Compound	Symmetry	System	Theory	Result
NiCo3Rh2	C2/m	-	DFT-r2SCAN	density of states within about 0.4 eV of the Fermi level 0.933 states/eV per atom; spin polarisation near the Fermi level -56.11 %; largest spin moment on one atom 2.089 μB
pyrochlore Mo2Y2O7	-	substitutional lutetium impurity at the yttrium site, 1 out of 8	DFT-PBEsol	substitution energy 0.4 eV